First-principles data

compound & symmetry & method & result \\
\hline
trigonal tribarium dinitride & P-3m1 & r2SCAN+rVV10 & plasma frequency 1.38 eV; rms Fermi velocity 1.98 ×10⁵ m/s; resistivity times mean free path 59.9 ×10⁻¹⁶ Ω m²; lowest plasma frequency 0.48 eV; highest plasma frequency 1.65 eV; resistivity times mean free path along best axis 42.5 ×10⁻¹⁶ Ω m² \\
tetragonal samarium ditelluride & P4/nmm & r2SCAN+rVV10 & plasma frequency 4.91 eV; rms Fermi velocity 12.8 ×10⁵ m/s; resistivity times mean free path 27.3 ×10⁻¹⁶ Ω m²; lowest plasma frequency 0.47 eV; highest plasma frequency 6.01 eV; resistivity times mean free path along best axis 18.3 ×10⁻¹⁶ Ω m² \\
tetragonal Mg2InGa9 & P4/mmm & DFT (r2SCAN) & plasma frequency 8.65 eV; rms Fermi velocity 12.3 ×10⁵ m/s; resistivity times mean free path 8.58 ×10⁻¹⁶ Ω m²; lowest plasma frequency 7.99 eV; highest plasma frequency 8.97 eV; resistivity times mean free path along best axis 7.97 ×10⁻¹⁶ Ω m² \\
tetragonal Ca2CoRu3Ge4 & P-4m2 & DFT (r2SCAN) & plasma frequency 2.82 eV; rms Fermi velocity 3.06 ×10⁵ m/s; resistivity times mean free path 20.5 ×10⁻¹⁶ Ω m²; lowest plasma frequency 2.62 eV; highest plasma frequency 2.92 eV; resistivity times mean free path along best axis 18.2 ×10⁻¹⁶ Ω m² \\
tetragonal La2Ni3SnGe4 & P-4m2 & DFT (r2SCAN) & plasma frequency 3.70 eV; rms Fermi velocity 5.19 ×10⁵ m/s; resistivity times mean free path 19.9 ×10⁻¹⁶ Ω m²; lowest plasma frequency 1.99 eV; highest plasma frequency 4.31 eV; resistivity times mean free path along best axis 15.1 ×10⁻¹⁶ Ω m² \\
orthorhombic IrPdZnIn & Pmmm & DFT (r2SCAN) & plasma frequency 5.18 eV; rms Fermi velocity 7.55 ×10⁵ m/s; resistivity times mean free path 15.5 ×10⁻¹⁶ Ω m²; lowest plasma frequency 4.46 eV; highest plasma frequency 6.32 eV; resistivity times mean free path along best axis 9.99 ×10⁻¹⁶ Ω m² \\
MgRh3Zn4 & P4/mmm & DFT (r2SCAN) & plasma frequency 5.27 eV; rms Fermi velocity 7.72 ×10⁵ m/s; resistivity times mean free path 14.0 ×10⁻¹⁶ Ω m²; lowest plasma frequency 3.72 eV; highest plasma frequency 5.89 eV; resistivity times mean free path along best axis 11.2 ×10⁻¹⁶ Ω m² \\
orthorhombic AuInSn2 & Cmcm & DFT (r2SCAN) & plasma frequency 6.37 eV; rms Fermi velocity 9.98 ×10⁵ m/s; resistivity times mean free path 12.6 ×10⁻¹⁶ Ω m²; lowest plasma frequency 4.77 eV; highest plasma frequency 7.22 eV; resistivity times mean free path along best axis 10.3 ×10⁻¹⁶ Ω m² \\
monoclinic NiAu5In4 & C2/m & DFT (r2SCAN) & plasma frequency 5.50 eV; rms Fermi velocity 7.84 ×10⁵ m/s; resistivity times mean free path 14.2 ×10⁻¹⁶ Ω m²; lowest plasma frequency 4.80 eV; highest plasma frequency 6.38 eV; resistivity times mean free path along best axis 11.2 ×10⁻¹⁶ Ω m² \\
tetragonal Pd2Al3 & I4/mmm & DFT (r2SCAN) & plasma frequency 6.12 eV; rms Fermi velocity 9.47 ×10⁵ m/s; resistivity times mean free path 13.1 ×10⁻¹⁶ Ω m²; lowest plasma frequency 5.12 eV; highest plasma frequency 6.56 eV; resistivity times mean free path along best axis 11.9 ×10⁻¹⁶ Ω m² \\
orthorhombic Mg5Au2Ge & Pbam & DFT (r2SCAN) & plasma frequency 4.92 eV; rms Fermi velocity 7.99 ×10⁵ m/s; resistivity times mean free path 17.0 ×10⁻¹⁶ Ω m²; lowest plasma frequency 4.30 eV; highest plasma frequency 5.27 eV; resistivity times mean free path along best axis 15.0 ×10⁻¹⁶ Ω m² \\
Pd6Zn2Si & P-62m & DFT (r2SCAN) & plasma frequency 5.63 eV; rms Fermi velocity 6.79 ×10⁵ m/s; resistivity times mean free path 11.8 ×10⁻¹⁶ Ω m²; lowest plasma frequency 5.22 eV; highest plasma frequency 5.83 eV; resistivity times mean free path along best axis 11.5 ×10⁻¹⁶ Ω m² \\
HfCo4Ru & F-43m & DFT (r2SCAN) & plasma frequency 3.25 eV; rms Fermi velocity 2.26 ×10⁵ m/s; resistivity times mean free path 13.3 ×10⁻¹⁶ Ω m²; spin polarisation of current 45 % \\
tetragonal MnCoAl2 & P4/mmm & DFT (r2SCAN) & plasma frequency 4.63 eV; rms Fermi velocity 5.49 ×10⁵ m/s; resistivity times mean free path 13.1 ×10⁻¹⁶ Ω m²; lowest plasma frequency 4.09 eV; highest plasma frequency 5.54 eV; resistivity times mean free path along best axis 9.07 ×10⁻¹⁶ Ω m² \\
hexagonal Mg10Ag3Au3 & P-62m & DFT (r2SCAN) & plasma frequency 5.11 eV; rms Fermi velocity 7.89 ×10⁵ m/s; resistivity times mean free path 16.2 ×10⁻¹⁶ Ω m²; lowest plasma frequency 4.67 eV; highest plasma frequency 5.90 eV; resistivity times mean free path along best axis 12.8 ×10⁻¹⁶ Ω m² \\
tetragonal LaMgIn2Al & I-4m2 & DFT (r2SCAN) & plasma frequency 3.34 eV; rms Fermi velocity 4.31 ×10⁵ m/s; resistivity times mean free path 21.5 ×10⁻¹⁶ Ω m²; lowest plasma frequency 3.15 eV; highest plasma frequency 3.70 eV; resistivity times mean free path along best axis 16.7 ×10⁻¹⁶ Ω m² \\
ScHf3Sn2C2 & P3m1 & DFT (r2SCAN) & plasma frequency 4.53 eV; rms Fermi velocity 6.58 ×10⁵ m/s; resistivity times mean free path 16.7 ×10⁻¹⁶ Ω m²; lowest plasma frequency 2.90 eV; highest plasma frequency 5.16 eV; resistivity times mean free path along best axis 13.6 ×10⁻¹⁶ Ω m² \\
MoFeP2 & P63/mmc & DFT (r2SCAN) & plasma frequency 3.19 eV; rms Fermi velocity 4.05 ×10⁵ m/s; resistivity times mean free path 19.8 ×10⁻¹⁶ Ω m²; lowest plasma frequency 2.01 eV; highest plasma frequency 3.64 eV; resistivity times mean free path along best axis 15.2 ×10⁻¹⁶ Ω m² \\
cubic MnPd7 & Fm-3m & DFT (r2SCAN) & plasma frequency 5.99 eV; rms Fermi velocity 4.38 ×10⁵ m/s; resistivity times mean free path 7.59 ×10⁻¹⁶ Ω m²; spin polarisation of current 8 % \\
tetragonal YAu2Ga2 & P4/nmm & DFT (r2SCAN) & plasma frequency 5.69 eV; rms Fermi velocity 7.66 ×10⁵ m/s; resistivity times mean free path 12.2 ×10⁻¹⁶ Ω m²; lowest plasma frequency 5.28 eV; highest plasma frequency 5.88 eV; resistivity times mean free path along best axis 11.2 ×10⁻¹⁶ Ω m² \\
hexagonal Zr6SnSb2 & P-62m & DFT (r2SCAN) & plasma frequency 1.61 eV; rms Fermi velocity 2.95 ×10⁵ m/s; resistivity times mean free path 58.9 ×10⁻¹⁶ Ω m²; lowest plasma frequency 1.59 eV; highest plasma frequency 1.65 eV; resistivity times mean free path along best axis 56.7 ×10⁻¹⁶ Ω m² \\
rhombohedral Sc4IrAu2Zn & R-3m & DFT (r2SCAN) & plasma frequency 4.40 eV; rms Fermi velocity 4.70 ×10⁵ m/s; resistivity times mean free path 12.5 ×10⁻¹⁶ Ω m²; lowest plasma frequency 3.95 eV; highest plasma frequency 4.61 eV; resistivity times mean free path along best axis 11.4 ×10⁻¹⁶ Ω m² \\
orthorhombic Ti5Ru6Sn & Immm & DFT (r2SCAN) & plasma frequency 1.53 eV; rms Fermi velocity 3.43 ×10⁵ m/s; resistivity times mean free path 78.0 ×10⁻¹⁶ Ω m²; lowest plasma frequency 1.28 eV; highest plasma frequency 1.72 eV; resistivity times mean free path along best axis 65.0 ×10⁻¹⁶ Ω m² \\
cubic Sr2ErReO6 & Fm-3m & DFT (r2SCAN) & plasma frequency 2.05 eV; rms Fermi velocity 2.65 ×10⁵ m/s; resistivity times mean free path 32.3 ×10⁻¹⁶ Ω m²; spin polarisation of current 100 % \\